crystal	symmetry	case	theory	result
Ba3Nb6Si4O26	P-62m	-	r2SCAN	density 4.55 g/cm³; energy above competing phases -14 meV/atom; cohesive energy 6.62 eV/atom
CdCoTe2	Pmc2_1	-	r²SCAN+rVV10	largest atomic moment 2.25 μB; magnetisation 0.00 T; lead of parallel spins over the best other order -134 meV per magnetic atom
HoOCl	P4/nmm	-	PBE	density 7.05 g/cm³
LiBO2	I-42d	gap: G0W0, wavelength: 589, thickness: 500	r²SCAN with independent particles and G0W0's gap, at 589 nm	refractive index at 589 nm, if that lies below the direct gap 1.61; birefringence at 589 nm, if that lies below the direct gap 0.008
CoRhGe	Pnma	nonmagnetic calculation	r2SCAN	density 10.31 g/cm³; cohesive energy 4.83 eV/atom; states at Fermi level 1.011 per eV per atom
BiCuSe2	P3m1	-	r²SCAN+rVV10	shear modulus 24 GPa; Young's modulus 64 GPa
KNaMn2O4	C2/m	-	r²SCAN+U+rVV10	density 4.20 g/cm³; energy above competing phases 11 meV/atom
Cu2PdCl4	P2_1/c	-	r²SCAN+rVV10	volume 20.0 Å³/atom